nowackiite (Zn3Cu6As4S12) by r²SCAN shifted to the HSE06 gap => real part of the refractive index at 589 nm with the electric field perpendicular to c 3.55, n (E ∥ c, λ = 589 nm) 3.67
HfCr2Tl3Se6 (C2/m, no. 12) by DFT (r2SCAN) => average partial charge on thallium by Bader partitioning 0.48 e, average partial charge on chromium by Bader partitioning 1.24 e, average partial charge on hafnium by Bader partitioning 2.11 e, average partial charge on selenium by Bader partitioning -1.01 e
V2SiO4 (Fd-3m, no. 227) by r²SCAN+U => elastic modulus c11 384 GPa, elastic modulus c12 114 GPa, elastic modulus c44 94.6 GPa
Au4Sn2GeBi (I4/mmm, no. 139) by DFT (r2SCAN) => EFG tensor eigenvalue Vzz for Sn -2.84 ×10²¹ V/m², ηQ(Sn) 0.00, EFG tensor eigenvalue Vzz for Ge -8.80 ×10²¹ V/m², ηQ(Ge) 0.00, magnitude of CQ(Ge) 41.7 MHz, highest Ge NQR frequency 6.95 MHz